DFT results

NiZnF4 (Cmmm) by r2SCAN+U → Bader partial charge averaged over Zn sites 1.53 e, Bader partial charge averaged over Ni sites 1.51 e, Bader partial charge averaged over F sites -0.76 e
K6SrBr8 (Fm-3m) by r2SCAN+rVV10 → Bader partial charge averaged over K sites 0.84 e, Bader partial charge averaged over Sr sites 1.57 e, Bader partial charge averaged over Br sites -0.83 e
ReAcCaO6 (P312) by r2SCAN meta-GGA → Bader partial charge averaged over Ca sites 1.58 e, Bader partial charge averaged over Ac sites 2.41 e, Bader partial charge averaged over Re sites 3.14 e, Bader partial charge averaged over O sites -1.19 e
YHoNBr3 (C2/m) by r2SCAN+rVV10 → Bader partial charge averaged over Ho sites 1.93 e, Bader partial charge averaged over Y sites 2.06 e, Bader partial charge averaged over N sites -1.83 e, Bader partial charge averaged over Br sites -0.72 e